Within r²SCAN, Ga$_{5}$InLa$_{6}$ [Immm, No. 71] is found to have a field gradient Vzz (In) of 1.34 ×10²¹ V/m², a field gradient's asymmetry (In) of 0.83, a quadrupole coupling size (In) of 25.0 MHz and a highest NQR line (In) of 3.92 MHz.
Within r2SCAN+rVV10, Cs$_{3}$AsO$_{3}$S [P2$_{1}$/m, No. 11] is found to have a gap slope with pressure of 139 meV/GPa, a calculated gap slope with log volume of -3.71 eV, a calculated least direct gap slope with log volume of -3.71 eV and a hydrostatic bulk modulus of 26.7 GPa.